Calculated properties

Compound & Functional & Remark & Result \\
\hline
a single W adatom on Mo(110) with Pt in a quarter of its top layer & transition-state theory on r2SCAN+rVV10 & not checked against measurements; the added element's arrangement is assumed & hopping rate per path in the easiest direction at 25 °C 1.4e-08 s⁻¹; hopping rate per path in the easiest direction at 100 °C 0.00016 s⁻¹; hopping rate per path in the easiest direction at 250 °C 6.7 s⁻¹; hopping rate per path in the easiest direction at 400 °C 2400 s⁻¹ \\
one adsorbed Os atom on an Cu(100) substrate & transition-state theory on r2SCAN+rVV10 & this method missed its lab check on barriers & hopping rate per path in the easiest direction at 25 °C 2.3e-05 s⁻¹; hopping rate per path in the easiest direction at 100 °C 0.064 s⁻¹; hopping rate per path in the easiest direction at 250 °C 550 s⁻¹; hopping rate per path in the easiest direction at 400 °C 82000 s⁻¹ \\
a single Pd adatom on Zn(0001) & transition-state theory on PBEsol with r2SCAN+rVV10's prefactor & the same calculation in r2SCAN+rVV10 missed its lab check on barriers; only a scale, as the barrier is under 3 kT & hopping rate per path in the easiest direction at 25 °C 3.2e+11 s⁻¹; hopping rate per path in the easiest direction at 100 °C 4.6e+11 s⁻¹; hopping rate per path in the easiest direction at 250 °C 7.2e+11 s⁻¹; hopping rate per path in the easiest direction at 400 °C 9.1e+11 s⁻¹ \\
isolated Al adatom on Ir(111) under 3% biaxial compressive strain & transition-state theory on PBEsol with r2SCAN+rVV10's prefactor & not checked against measurements & hopping rate per path in the easiest direction at 25 °C 5.4e+09 s⁻¹; hopping rate per path in the easiest direction at 100 °C 2e+10 s⁻¹; hopping rate per path in the easiest direction at 250 °C 9.3e+10 s⁻¹ \\
adsorbed Mn monomer on Ru(0001) stretched biaxially by 3% & transition-state theory on r2SCAN+rVV10 & not checked against measurements; the program warned about an electronic state & hopping rate per path in the easiest direction at 25 °C 7.3e+08 s⁻¹; hopping rate per path in the easiest direction at 100 °C 3.7e+09 s⁻¹; hopping rate per path in the easiest direction at 250 °C 2.4e+10 s⁻¹; hopping rate per path in the easiest direction at 400 °C 6.8e+10 s⁻¹ \\